When interstitial S in Sr(SCN)2 (C2/c) is calculated with HSE06 hybrid DFT, the charge-state transition level (+1/+2) referenced to the VBM is 0.49 eV, the charge-state transition level (+1/+2) under the CBM is 4.52 eV, the charge-state transition level (0/+1) referenced to the VBM is 0.55 eV, the charge-state transition level (0/+1) under the CBM is 4.46 eV, the charge-state transition level (-1/0) referenced to the VBM is 3.41 eV and the charge-state transition level (-1/0) under the CBM is 1.60 eV.
When Tl at the Pb position (Tl_Pb) in CsPbAsO4 (P21/m) is calculated with r²SCAN with HSE06 band edges, the charge-state transition level (-1/+1) referenced to the VBM is 1.70 eV and the charge-state transition level (-1/+1) under the CBM is 3.03 eV.
We ran HSE06 hybrid DFT on the Zr-Ti pair (Zr_Al–Ti_Al) in 2H-aluminium nitride and found that its charge-state transition level (+1/+2) referenced to the VBM is 2.82 eV, its charge-state transition level (+1/+2) under the CBM is 2.78 eV, its charge-state transition level (0/+1) referenced to the VBM is 4.09 eV, its charge-state transition level (0/+1) under the CBM is 1.51 eV, its charge-state transition level (-1/0) referenced to the VBM is 4.73 eV and its charge-state transition level (-1/0) under the CBM is 0.87 eV.
When a H interstitial defect (H_i) in Na2BeB2O5 (C2/c) is calculated with r²SCAN with HSE06 band edges, the charge-state transition level (-1/+1) referenced to the VBM is 4.03 eV and the charge-state transition level (-1/+1) under the CBM is 2.73 eV.
We ran HSE06 hybrid DFT on a Zn interstitial (Zn_i) in 8H-zinc(II) sulfide (P63mc) (remark: further charges may be stable) and found that its charge-state transition level (+1/+2) referenced to the VBM is 2.34 eV, its charge-state transition level (+1/+2) under the CBM is 1.05 eV, its charge-state transition level (0/+1) referenced to the VBM is 2.45 eV and its charge-state transition level (0/+1) under the CBM is 0.93 eV.
When Li at the Hg position (Li_Hg) in HgGa4Sb4Te (R3m) is calculated with r²SCAN+rVV10 with HSE06 band edges, the charge-state transition level (-1/0) referenced to the VBM is 0.02 eV and the charge-state transition level (-1/0) under the CBM is 0.55 eV.
When an In antisite on the Bi site (In_Bi) in AgBi2InS5 (Cmc21) (4a (0, 0.35, 0.28)) is calculated with DD-RSH-CAM (remark: further charges may be stable), the charge-state transition level (-1/0) referenced to the VBM is 1.19 eV, the charge-state transition level (-1/0) under the CBM is 0.85 eV, the charge-state transition level (-2/-1) referenced to the VBM is 1.29 eV and the charge-state transition level (-2/-1) under the CBM is 0.75 eV.
We ran r²SCAN+rVV10 with HSE06 band edges on Al at the Zn position (Al_Zn) in Ba2ZnBi2 (Ibam) and found that its charge-state transition level (0/+1) referenced to the VBM is 0.53 eV and its charge-state transition level (0/+1) under the CBM is 0.02 eV.